Calculated properties

MgCd₂Hg₂Se₅ [I-4m2]
functional: r2SCAN
atomic volume: 28.6 Å³/atom

MgSc3Ru2 [P4/mmm]
functional: r2SCAN
atomic volume: 18.9 Å³/atom

K₂H₂I₃Br [P3m1]
functional: PBEsol
atomic volume: 42.5 Å³/atom

NbTa₂Mo [F-43m]
functional: SCAN+rVV10
atomic volume: 16.9 Å³/atom

CdHgSe₂ [Cm]
functional: r2SCAN
atomic volume: 29.2 Å³/atom

MgAg₂SnTe₄ [I-4], +1.2% uniaxial strain along [100]
functional: HSE06
atomic volume: 33.9 Å³/atom

CsRb₂SbF₆ [R3]
functional: mBEEF
atomic volume: 22.3 Å³/atom

Na₂Pb₂S₃ [C2/m], +1.5% uniaxial strain along [001]
functional: PET-OMAD-S (machine-learned potential)
atomic volume: 28.5 Å³/atom